compound, system, method, remark, shortest Cl-Ti distance from the solute [Å], shortest Cl-Cu distance from the solute [Å], shortest Cl-Al distance from the solute [Å], "atomic magnetic moment of the Cl solute, Hirshfeld partitioning [μ_B]", volume of the Voronoi polyhedron around the Cl solute [Å^3]
Cl substituting for Al at the coincidence interface of Al-terminated θ-CuAl2(001) with Ti(0001), "most stable site, one solute atom per 1.08 nm², matched at 3:15 surface cells, rotated by 15°, Ti strained by 0.1% and -3.6%", r2SCAN meta-GGA, "an idealized interface, with no sites tried inside the Ti; the partner has distorted; the host has moments that may be an artifact; the interface was relaxed in a higher electronic state", 2.37, 2.71, 2.71, 0.00, 17.7